Formula	Symmetry	Case	Functional	Energy of formation [eV]
Sc₃NiAl₅	P31m	neutral Al vacancy (VAl) (9-fold site), 27-atom supercell, elemental reference states	SevenNet-0 (machine-learned potential)	1.10